PBEsol run on Ag diffusion along the (10-11)[1-210] symmetric tilt grain boundary in hcp Ru (remark: the same calculation in r2SCAN missed its lab check) finished: migration barrier of the Ag_Ru–V_Ru complex in the [1-210] direction = 2.22 eV, migration barrier of the Ag_Ru–V_Ru complex in the [10-1-2] direction = 2.88 eV